Calculated properties

Q: What does RPBE-D3//r2SCAN+rVV10 give for Al(NMe2)3 adsorbed on hydroxylated α-Al2O3(0001), with 15.3 bridging OH per nm² (coverage 0.73 per nm², intact) (remark: not checked against measurements; counts from the monomer, though the vapour can be largely dimers)?
A: The electronic adsorption energy ΔE$_{ads}$, exothermic negative is -1.81 eV.

Task: estimate the RPBE-D3//r2SCAN+rVV10 result for O3 adsorbed on bare amorphous InGaZnO4 (coverage 0.86 per nm², intact) (remark: not checked against measurements; the gap nearly closes, so it's sensitive to the cell and method; one small patch, and a learned potential made the glass).
Answer: electronic adsorption energy ΔE$_{ads}$, exothermic negative -0.60 eV

Task: estimate the r2SCAN+rVV10 result for O$_3$ on Ge(100)-(2×1) with each dimer atom capped by a single H (coverage 0.78 per nm², intact) (remark: not checked against measurements; at best metastable, as a reacted form is lower in r2SCAN+rVV10; a bond of the surface opens).
Answer: electronic adsorption energy ΔE$_{ads}$, exothermic negative -2.09 eV

Q: What does r2SCAN+rVV10 give for PhSH adsorbed on amorphous SiO2 with 4.1 F per nm² (coverage 0.69 per nm², intact) (remark: not checked against measurements; one small patch, and a learned potential made the glass; the surface is metastable, as it has a lower form)?
A: The electronic adsorption energy ΔE$_{ads}$, exothermic negative is -0.69 eV.

Q: What does r2SCAN+rVV10//rev-vdW-DF2 give for cyclo[CH2CH2CH2CH2CH2] adsorbed on Al-terminated Al3Ti(110) (remark: the same calculation in rev-vdW-DF2 missed its lab check)?
A: The adsorbate binding energy (negative = attractive) is -0.37 eV and the formation energy with CH$_4$(g) and H$_2$(g) as reference states is 3.56 eV.

Task: estimate the rev-vdW-DF2//r2SCAN+rVV10 result for SiH$_4$ adsorbed on the hydroxylated ($\bar{1}$11) surface of monoclinic HfO$_2$ carrying 2.3 terminal OH, 2.3 bridging OH and 2.3 H$_2$O per nm² (coverage 0.76 per nm², intact) (remark: not checked against measurements).
Answer: electronic adsorption energy ΔE$_{ads}$, exothermic negative -0.29 eV

Q: What does HSE06-D3//r2SCAN+rVV10 give for AlMe2Cl adsorbed on GaN(0001), with OH on three in four of the top Ga atoms and H2O on the rest (coverage 0.95 per nm², intact) (remark: not checked against measurements; the slab has an unscreened polarization field; counts from the monomer, though the vapour can be largely dimers; the surface is metastable, as it has a lower form)?
A: The electronic adsorption energy ΔE$_{ads}$, exothermic negative is -1.80 eV.

Task: estimate the HSE06-D3//r2SCAN+rVV10 result for HCOOH adsorbed on bare monoclinic ZrO2(-111) (coverage 0.75 per nm², intact) (remark: at best metastable, as a reacted form is lower in r2SCAN+rVV10).
Answer: electronic adsorption energy ΔE$_{ads}$, exothermic negative -1.61 eV

Task: estimate the r2SCAN+rVV10 result for SiH$_2$Cl$_2$ adsorbate on a bare α-MoO$_3$(010) slab (coverage 0.77 per nm², intact) (remark: not checked against measurements; at best metastable, as a reacted form is lower in r2SCAN+rVV10).
Answer: electronic adsorption energy ΔE$_{ads}$, exothermic negative -0.31 eV

Task: estimate the rev-vdW-DF2 result for adsorbed Mo(C$_6$H$_6$)$_2$ on Mo(110) with preadsorbed O at 9.1 atoms/nm² (1.75 nm² cell) (remark: this method missed its lab check on clean surfaces).
Answer: adsorbate binding energy (negative = attractive) -1.80 eV and change in adsorption energy relative to the clean surface (positive = weaker binding) 0.23 eV

Task: estimate the rev-vdW-DF2//r2SCAN+rVV10 result for CO on H-terminated 4H-SiC(0001), all top-layer Si dangling bonds capped by H (coverage 1.02 per nm², intact) (remark: not checked against measurements).
Answer: electronic adsorption energy ΔE$_{ads}$, exothermic negative -0.08 eV

Q: What does HSE06-D3//r2SCAN+rVV10 give for SiMe3(NMe2) adsorbed on amorphous Si3N4 with 4.3 NH2 and 4.3 NH per nm² (coverage 0.86 per nm², intact) (remark: not checked against measurements; one small patch, and a learned potential made the glass; the surface is metastable, as it has a lower form)?
A: The electronic adsorption energy ΔE$_{ads}$, exothermic negative is -0.76 eV.

Task: estimate the vdW-DF2 result for pyridine adsorbed on bare TiN(111), ending in Ti (coverage 1.08 per nm², intact) (remark: the same calculation in r2SCAN+rVV10 missed its lab check).
Answer: electronic adsorption energy ΔE$_{ads}$, exothermic negative -2.86 eV

Task: estimate the HSE06-D3//r2SCAN+rVV10 result for HfF4 adsorbed on Si0.5Ge0.5(100)-(2×1), with one H on each dimer atom (coverage 0.82 per nm², intact) (remark: not checked against measurements; one random arrangement of the alloy).
Answer: electronic adsorption energy ΔE$_{ads}$, exothermic negative -0.64 eV

Q: What does optB88-vdW//rev-vdW-DF2 give for CH$_3$I_ad on N-term. ε-TaN(10$\bar{1}$1) (remark: the same calculation in rev-vdW-DF2 missed its lab check)?
A: The adsorbate binding energy (negative = attractive) is -1.54 eV and the formation energy relative to CH$_4$(g), HI(g) and H$_2$(g) is -0.91 eV.

Q: What does RPBE//rev-vdW-DF2 give for CF$_2$O on the (110) surface of tungsten (remark: the same calculation in rev-vdW-DF2 missed its lab check; some starts fell apart, so it may be short-lived)?
A: The adsorbate binding energy (negative = attractive) is -0.39 eV and the E$_f$ (vs. H$_2$O(g), CH$_4$(g), HF(g), H$_2$(g)) is 2.60 eV.

Task: estimate the rev-vdW-DF2//r2SCAN+rVV10 result for WF$_6$ over fluorinated rutile SnO$_2$(110) bearing F at 4.7 nm⁻² in terminal and 4.7 nm⁻² in bridging sites (coverage 0.78 per nm², intact) (remark: not checked against measurements; depends on the slab's thickness).
Answer: electronic adsorption energy ΔE$_{ads}$, exothermic negative -0.23 eV

Task: estimate the rev-vdW-DF2 result for Ni(iPr-amd)2 adsorbed on Al/Ni-terminated NiAl(110) precovered with 7.3 CH3 per nm² (1.64 nm² cell, iPr-amd: N,N'-diisopropylacetamidinate) (remark: this method missed its lab check on clean surfaces).
Answer: adsorbate binding energy (negative = attractive) -1.06 eV

Q: What does vdW-DF2 give for CoCp(CO)2 adsorbed on bare Ru(0001) (coverage 0.99 per nm², intact) (remark: the same calculation in r2SCAN+rVV10 missed its lab check; at best metastable, as a reacted form is lower in r2SCAN+rVV10)?
A: The electronic adsorption energy ΔE$_{ads}$, exothermic negative is -1.57 eV.

Q: What does RPA+rSE@PBEsol//r2SCAN+rVV10 give for MeOH adsorbed on bare anatase TiO2(101) (coverage 0.86 per nm², intact) (remark: this method missed its lab check)?
A: The electronic adsorption energy ΔE$_{ads}$, exothermic negative is -1.32 eV.

Q: What does ωB97M-V//r2SCAN+rVV10 give for PH$_3$ on NH$_2$/H-terminated Si(100)-(2×1), one of each per dimer, with the NH$_2$ groups all on one side of the dimer row (coverage 0.85 per nm², intact) (remark: not checked against measurements)?
A: The electronic adsorption energy ΔE$_{ads}$, exothermic negative is -0.24 eV.

Q: What does rev-vdW-DF2//r2SCAN+rVV10 give for ZnEt2 adsorbed on bare AlN(10-10) (coverage 0.59 per nm², intact) (remark: not checked against measurements; at best metastable, as a reacted form is lower in r2SCAN+rVV10)?
A: The electronic adsorption energy ΔE$_{ads}$, exothermic negative is -1.90 eV.

Q: What does ωB97M-V//r2SCAN+rVV10 give for N2O adsorbed on hydroxylated bixbyite In2O3(111), with 3.4 bridging OH per nm² (coverage 0.56 per nm², intact) (remark: not checked against measurements)?
A: The electronic adsorption energy ΔE$_{ads}$, exothermic negative is -0.43 eV.

Task: estimate the rev-vdW-DF2 result for Al(CH3CH(CH2)CH3)2(acac) adsorbed on Al-terminated θ-CuAl2(001) (acac: acetylacetonate) (remark: this method missed its lab check).
Answer: adsorbate binding energy (negative = attractive) -2.05 eV and E$_f$ (vs. Al(s), CH$_4$(g), H$_2$O(g), H$_2$(g)) 6.49 eV

Q: What does optB88-vdW//rev-vdW-DF2 give for HCl on CO/Rh(111) at a precoverage of 7.9 CO/nm² (1.01 nm² cell) (remark: the same calculation in rev-vdW-DF2 missed its lab check on clean surfaces)?
A: The adsorbate binding energy (negative = attractive) is -0.32 eV and the change in adsorption energy relative to the clean surface (positive = weaker binding) is 0.02 eV.

Task: estimate the RPBE//rev-vdW-DF2 result for Co(acac)2 adsorbed on Al/Co-terminated CoAl(110) (acac: acetylacetonate) (remark: the same calculation in rev-vdW-DF2 missed its lab check).
Answer: adsorbate binding energy (negative = attractive) 0.62 eV and E$_f$ (vs. Co(s), CH$_4$(g), H$_2$O(g), H$_2$(g)) 13.68 eV

Q: What does r2SCAN+rVV10 give for (2,4-dimethylpentadienyl)(ethylcyclopentadienyl)ruthenium adsorbed on bare Cu(111) (coverage 0.67 per nm², intact) (remark: this method missed its lab check)?
A: The electronic adsorption energy ΔE$_{ads}$, exothermic negative is -1.16 eV.

Q: What does rev-vdW-DF2 give for SiH$_2$Cl$_2$/Ti$_5$Si$_3$(0001) with mixed Si/Ti termination (remark: this method missed its lab check; the program warned about an electronic state; some starts fell apart, so it may be short-lived)?
A: The adsorbate binding energy (negative = attractive) is -2.70 eV and the formation energy relative to HCl(g), SiH$_4$(g) and H$_2$(g) is -4.29 eV.

Task: estimate the rev-vdW-DF2 result for a SiF$_4$ surface species on tetragonal MoSi$_2$(110) with Mo and Si in the outermost layer (remark: this method missed its lab check).
Answer: adsorbate binding energy (negative = attractive) -0.28 eV and formation energy relative to HF(g), SiH$_4$(g) and H$_2$(g) -5.43 eV

Q: What does RPBE-D3//r2SCAN+rVV10 give for ZnEt2 adsorbed on a free sheet of graphene (coverage 0.77 per nm², intact) (remark: not checked against measurements)?
A: The electronic adsorption energy ΔE$_{ads}$, exothermic negative is -0.52 eV.

Q: What does vdW-DF2 give for EtSH adsorbed on bare Ta(110) (coverage 0.81 per nm², intact) (remark: the same calculation in r2SCAN+rVV10 missed its lab check; at best metastable, as a reacted form is lower in r2SCAN+rVV10)?
A: The electronic adsorption energy ΔE$_{ads}$, exothermic negative is -1.05 eV.

Q: What does r2SCAN+rVV10 give for hexafluorobutadiene adsorbed on bare β-Ga2O3(010) (coverage 0.73 per nm², intact) (remark: not checked against measurements; the surface is metastable, as it has a lower form; at best metastable, as a reacted form is lower in r2SCAN+rVV10; a bond of the surface opens)?
A: The electronic adsorption energy ΔE$_{ads}$, exothermic negative is -3.00 eV.